Computed values

Mg2Zn3STe4 (space group R3m)
functional: HISS
calculated lowest direct band-gap energy E_dir: 1.975 eV
harmonic mean of the directional hole effective masses: 0.344 m_e

Sr3PtO4 (space group I4/mmm)
functional: HSE
remark: doubtful: two programs disagree under PBEsol
ρ_calc: 6.868 g/cc

Ag1 Mg4 Zr1 (space group P4/mmm)
functional: HSE
remark: without LO-TO splitting
highest optical phonon frequency at Γ: 254 1/cm

Al1 O4 W1 (space group P21/c)
functional: PET-OMAD-S (machine-learned potential)
bulk elastic modulus: 227 GPa

CaAlNi4 (space group F-43m)
functional: HSE
ΔHf: -0.1 eV per atom

ordered Cd0.25Hg0.5Zn0.25S (space group I-42m)
functional: PBEsol0+SOC
atomic volume: 23 A^3/atom

Al2 In1 N1 Sb2 (space group Cm)
functional: GGA-PBEsol
atomic volume: 22 A^3/atom

CaRu2C2 (space group Fddd)
functional: OFR2
density of states within about 0.2 eV of the Fermi energy: 0.196 states/eV per atom